{"formula": "InGaZnO4 (amorphous)", "case": "O atom (bonded to 1 In and 2 Ga; to 1 In, 1 Ga and 1 Zn without the defect; 2.71 Å from the defect) at interstitial H (charge -1; as H on metal; nearest metals Zn at 1.7 Å, In at 1.9 Å, Zn at 2.6 Å, Zn at 3.4 Å and Ga at 3.4 Å)", "xc": "HSE06 on r2SCAN geometries", "remark": "such values missed their lab check; a learned potential made the glass; usually not the lowest form at this charge", "quadrupole coupling C_Q of ¹⁷O [MHz]": 4.02}